Crystal	Functional	Result
S-doped a-Ti0.50Si0.50/Si contact (wide sample 4, dopant on Si site 2 in the film, next to 5 Ti + 2 Si)	PET-MAD (a learned potential, unrelaxed)	segregation energy from the bulk -1.70 eV
Pd hopping along S(for O)-Si⁴⁺-S(for O) in amorphous SiO2, model A (around 30: Si-O-Si 127° and 132°)	PET-MAD (a learned potential, repeats: 2x2x1)	energy change in the hop 0.0444 eV; migration barrier 0.193 eV
P hopping along O-Si⁴⁺-O at a Si(110)/SiO2 interface, model C (around 22: Si-O-Si 138° and 155°)	PET-MAD (a learned potential)	formation energy relative to the atom in crystalline Si 2.63 eV; energy change in the hop 1.71 eV
the insertion of AlF into H3Si-F	OrbMol (a learned potential, on PBE0 structures)	binding energy of the complex 15.46 kJ/mol; reaction energy -100.40 kJ/mol